DFT results

Calculations on CH$_2$CC(C)CHCHC* → CH$_2$CCCHCHC* + C* on Ni/Si-terminated NiSi(111) with r²SCAN+rVV10//rev-vdW-DF2 (remark: the same calculation in rev-vdW-DF2 missed its lab check) yield an activation barrier from the adsorbed reactant of 1.53 eV.

With r²SCAN+rVV10, we obtain for SiH$_3$ adsorbed on Ru(0001) bearing a monolayer H overlayer in fcc hollows (coverage 0.99 per nm², intact) (remark: a bond of the surface opens) a net Bader charge on the adsorbate of 0.54 e, a work function change on adsorption of -0.27 eV and a magnitude of the adsorbate's Hirshfeld spin moment of 0.00 μB.

With HSE06//r²SCAN+rVV10, we obtain for the removal of one surface atom as SiCl(g) on initially bare Si0.5Ge0.5(100), with buckled dimers (p(2×2)), after adsorbing 1.6 HCl per nm² (1.23 nm² cell) (remark: not checked against measurements; an upper bound; one random arrangement of the alloy) a removal energy (at the easiest site found, with any ligands taken from the surface) of 4.90 eV.

With r²SCAN+rVV10, we obtain for HfO$_2$ (polar orthorhombic, No. 29) doped with Y on 3.12% of cation sites and F on 1.56% of anion sites (stress-free, one quasi-random Hf31YO63F cell, uniform polarization reversal with the polar and spacer layers swapping roles) (remark: not checked against measurements) an energy of the reversed state relative to the start, with the dopants left in place of 16.0 meV per formula unit and a spontaneous polarization (half the charge switched along c) of 52.6 μC/cm².

Calculations on a substitutional titanium impurity at the copper site in CuAl in C2/m, monoclinic (the 4i Cu site whose nearest neighbor is Al at 2.38 Å, cell with β = 125°) with LAK + defect scattering theory (remark: not checked against measurements) yield a residual resistivity in the dilute limit (averaged over directions) of 35.9 μΩ cm per at.%.

Calculations on the surface reaction AlCl$_2$_ads → AlCl_ads + Cl_ads on single-crystal Mo(111) with harmonic transition-state theory on rev-vdW-DF2 (remark: this method missed its lab check on barriers) yield a log10 of the forward rate constant in s⁻¹ (200 °C) of 10.9, a log10 of the forward rate constant in s⁻¹ (300 °C) of 11.2, a log10 of the forward rate constant in s⁻¹ (400 °C) of 11.4 and a log10 of the backward rate constant in s⁻¹ (300 °C, per site at unit coverages) of 8.4.

With a collision-limit estimate on PBE0-D3(BJ), we obtain for the gas-phase reaction SiF3(OH) → SiF3 + OH (remark: not checked against measurements) a log10 of an upper bound on the high-pressure rate constant in s⁻¹ (200 °C) of -43.5, a log10 of an upper bound on the high-pressure rate constant in s⁻¹ (300 °C) of -32.8 and a log10 of an upper bound on the high-pressure rate constant in s⁻¹ (400 °C) of -25.3.

With rev-vdW-DF2//r²SCAN+rVV10, we obtain for the reaction Mo(C6H6)2 → C12H11Mo* + H* (by C-H scission) at a full inhibitor layer of acetylacetone (enol) (bound by Hacac → C5H7O2* + ½ H2; 2.7 per nm²) on bare W(110) surface (1.48 nm² cell) (remark: not checked against measurements; a structure isn't fully relaxed; the top may be a constrained point on the way into the layer) a transition-state energy (relative to the separated reactants) of 2.82 eV and a shift of the transition-state energy by the inhibitor (inhibited less uninhibited surface, each at its best site) of 6.02 eV.

With r2SCAN, we obtain for AlN:P (wurtzite, 8.33% of anion sites substituted) (stress-free, Al48P4N44 cell) (remark: not checked against measurements) a lattice constant a of 3.170 Å and a lattice constant c of 5.073 Å.

Calculations on a pseudomorphic Re film on the bare TiC(100) surface (2 monolayers) with r²SCAN+rVV10 yield a work function of 4.49 eV, a shortest distance from the first layer to substrate C of 2.08 Å, a Bader charge per atom of the first layer of 0.18 e, a magnitude of the top layer's Hirshfeld spin moment per atom of 0.00 μB and a top layer's d-band centre relative to the Fermi level of -0.90 eV.

Calculations on O-vacancy defect near the interface of an amorphous HfO$_2$ film on amorphous InGaZn$_4$O$_7$ (0.6 Å into the amorphous InGaZn4O7 from interface 1, at a site bonded to 1 Ga + 1 Hf + 1 Zn, Fermi level at the VBM of amorphous InGaZn4O7, against O2 molecules) with HISS (remark: one site in one model; not converged with the cell's size; not checked against measurements) yield a formation energy (charge +1) of 1.87 eV.

Calculations on an O atom (in Cl2MoO; bonded to Mo, and to 2 Co of the surface) of the adsorbed product of the step MoO2Cl2 → MoOCl2* + O* on bare Co(0001) (coverage 1.19 per nm²) with RPBE ΔSCF on r²SCAN+rVV10 geometries (remark: its lab check passed, but had no case like this; the product may have lower forms) yield a core-level O 1s binding energy (from the Fermi level, calibrated to one measured line) of 530.67 eV.

Calculations on an O atom (neighbours Ga at 1.87 Å (which has 4 O), Zn at 2.02 Å (4 O), In at 2.24 Å (6 O), In at 2.50 Å (5 O); 3.08 Å from the defect) at interstitial H (charge -1; as H on metal; nearest metals Zn at 1.8 Å, In at 1.9 Å, Ga at 2.6 Å, Zn at 2.7 Å and Ga at 3.4 Å) in low-density amorphous InGaZnO$_4$ (5.53 g/cm³) with r2SCAN (remark: such values missed their lab check; a learned potential made the glass; usually not the lowest form at this charge) yield a quadrupole coupling C_Q of ¹⁷O of 3.27 MHz and a field-gradient asymmetry η of 0.24.

With rev-vdW-DF2, we obtain for decomposition of adsorbed COH to adsorbed OH and adsorbed atomic carbon on the Ir(211) surface a C-O distance in the transition state (breaking bond) of 2.06 Å, a magnitude of the transition state's imaginary frequency (rigid slab) of 260 cm-1, a net Bader charge on the adsorbate in the transition state of -0.72 e and a zero-point correction to the forward barrier of -0.08 eV.

Calculations on a surface Zn atom (bonded to 4 O; 1.6 Å below the surface's top heavy atom; one of 8 alike) of hydroxylated wurtzite ZnO(10-10), with 3.0 terminal OH, 3.0 bridging OH and 3.0 H2O per nm² with HSE06 ΔSCF on r²SCAN+rVV10 geometries (remark: its calibration, in a metal, may not carry over) yield a core-level Zn 2p3/2 binding energy (from the vacuum level, calibrated to one measured line) of 1026.19 eV.

With r²SCAN+rVV10, we obtain for a substrate-free Hf$_{0.5}$Zr$_{0.5}$O$_2$ film with a thickness of 5 cation layers, cut parallel to the (111) plane of the polar Pca21 crystal (polar axis c, Hf and Zr in alternate planes, at +1.5% biaxial strain, bare) (remark: the same calculation in HSE06 missed its lab check; the k-mesh can miss a band edge) an ionisation energy (from the bulk band edge, polarization's positive face) of 6.64 eV and an ionisation energy (from the bulk band edge, polarization's negative face) of 7.92 eV.

Calculations on the fluorine-vacancy pair ($\mathrm{F_{O}}$–$\mathrm{V_{O}}$) in monoclinic hafnia in P2$_1$/c, monoclinic (on the O site with 3 Hf neighbours at a mean 2.08 Å and the O site with 3 Hf neighbours at a mean 2.08 Å, net spin 1 μB at charge +2 and 0 μB at charge +1, in a metastable form at charge +1) with DD-r²SCAN (remark: the pair isn't bound at some charges; the host also self-traps holes; such values missed their lab check) yield a vertical emission energy if radiative (hole capture at charge +1) of 3.32 eV and a vertical photoionization energy (hole release from charge +2) of 5.49 eV.

With r2SCAN, we obtain for the platinum-sodium pair ($\mathrm{Pt_{Si}}$–$\mathrm{Na_{i}}$) in silicon (net spin 0 μB at charge +1 and 1 μB at charge 0) (remark: the spin is unsure; this method missed its lab check) a transition level above valence band (+1/0) of 0.35 eV and a transition level below conduction band (+1/0) of 0.42 eV.

With PBEsol on r²SCAN geometries, we obtain for interstitial Rb in amorphous InGaZnO$_4$ (charge +1, mean over cells) (remark: not checked against measurements; a learned potential made the glass; a lower path may be missing) a barrier to migrate 10 Å from its lowest site of 3.43 eV.

With PBEsol on rescaled r²SCAN geometries, we obtain for a free-standing 0.47 nm diameter [110] nanowire of MoSi2 in I4/mmm (6 atoms per repeat, as Mo2Si4) (remark: partly reconstructed from the ideal cut; functionals differ widely on its moments; its moments gain little, and may vanish with more k-points) a largest atomic magnetic moment of 0.00 μB.

With HSE06, we obtain for interstitial C at the interfaces of SiO$_2$ with both polar surfaces of 4H-SiC (0.6 Å into the amorphous SiO2 from interface 2, the C face, (000-1), of 4H-SiC against SiO2, bonded to 1 C + 2 O at charge +2, bonded to 1 C + 1 H + 1 O + 1 Si at charge -2) (remark: one site in one model) a net spin moment (charge state 0) of 0.00 μB, a length of the C atom's shortest bond, to O (charge state 0) of 1.219 Å and an intrinsic atomic orbital (IAO) charge of the C atom (charge state 0) of 0.07 e.

With HSE06 on r²SCAN geometries, we obtain for Ge-doped InAs (F-43m, 5.6×10²⁰ cm⁻³, 3.12% of As sites substituted) (periodic array of neutral dopants, at the undoped r2SCAN+rVV10 lattice, no spin-orbit coupling) (remark: not checked against measurements) a shift of the valence band edge on doping (aligned at the host's cores) of 0.130 eV, a spectral weight kept by the valence band edge of 94 %, a share of the valence band edge on Ge of 6.5 %, a shift of the conduction band edge on doping (aligned at the host's cores) of 0.077 eV, a spectral weight kept by the conduction band edge of 99 % and a share of the conduction band edge on Ge of 1.5 %.

Calculations on the reaction CCHC(O)CHC* → CCHCO* + CHC* on Rh(211) with harmonic transition-state theory on RPBE//rev-vdW-DF2 yield a log10 of the forward rate constant in s⁻¹ (200 °C) of 7.1, a log10 of the forward rate constant in s⁻¹ (300 °C) of 8.2, a log10 of the forward rate constant in s⁻¹ (400 °C) of 9.0 and a log10 of the backward rate constant in s⁻¹ (300 °C, per site at unit coverages) of 1.4.

Calculations on the 99 O atoms in amorphous multicomponent oxide with In, Ga and Zn cations in a mole ratio of 2:1:1 (defect-free, quenched sample 1) with LAK on r²SCAN geometries (remark: such values missed their lab check; a learned potential made the glass) yield a mean size of the quadrupole coupling C_Q of ¹⁷O (over all) of 3.32 MHz, a mean size of the quadrupole coupling C_Q of ¹⁷O (over the 51 bonded to 3 metals) of 4.13 MHz and a mean size of the quadrupole coupling C_Q of ¹⁷O (over the 48 bonded to 4 metals) of 2.46 MHz.

Calculations on the reaction CH3C* → CH2C* + H* on Si-terminated tetragonal WSi2(112) with RPBE//rev-vdW-DF2 yield an activation barrier from the adsorbed reactant of 1.34 eV.

Calculations on Sb in place of one Pt atom 1.0 Å below the Si-terminated PtSi(011) surface (axes b < a < c, Sb relaxes off the site) with RPBE on rescaled rev-vdW-DF2 geometries (remark: the same calculation in rev-vdW-DF2 missed its lab check on pure metals; reference state: metastable, as a structure with a displaced host atom lies lower) yield a segregation energy (from the like site 4.0 Å deep, negative if this site is favored) of -2.74 eV.

Calculations on TiBr4 adsorbed on a-SiO$_2$ slab with 4.1 surface OH per nm² (1.45 nm² cell) with optB88-vdW//r²SCAN+rVV10 (remark: not checked against measurements; one patch of a glass that a learned potential made; the reference surface relaxed to a lower form; the slab has a lower form) yield a molecular adsorption energy (negative if bound) of -0.76 eV.

With r2SCAN, we obtain for Al$_{0.67}$Sc$_{0.33}$N:As (wurtzite, 2.08% of anion sites substituted) (stress-free, one quasi-random Al32Sc16N47As cell) (remark: the same calculation in r2SCAN+rVV10 missed its lab check) an optical permittivity perpendicular to c of 5.08 and an optical permittivity along c of 5.37.

Calculations on the (321) twin boundary in rutile SnO2 with PBEsol (remark: not checked against measurements) yield a grain boundary energy of 1.160 J/m².

With r²SCAN + spin-orbit coupling, we obtain for YRh$_3$B$_2$ in P6/mmm, hexagonal (r2SCAN structure) a mean Fermi velocity of 6.16 ×10⁵ m/s.

With r²SCAN+rVV10//rev-vdW-DF2, we obtain for CH$_3$C(CH$_2$)OH(ads) on CoAl(110) with Al/Co termination (remark: the same calculation in rev-vdW-DF2 missed its lab check; the slab's lower magnetic state isn't used) an adsorption energy (negative if bound) of -1.88 eV and a formation energy (against CH4(g), H2O(g) and H2(g)) of 1.85 eV.

Calculations on the gas-phase dissociative electron attachment e⁻ + C2F5CH=CH2 → CF3CFCHCH2 + F⁻ (parent molecule: 3,3,4,4,4-pentafluoro-1-butene) with ωB97M-V//ωB97X-D3(BJ) (remark: not checked against measurements) yield a thermochemical threshold energy at 0 K of 1.09 eV.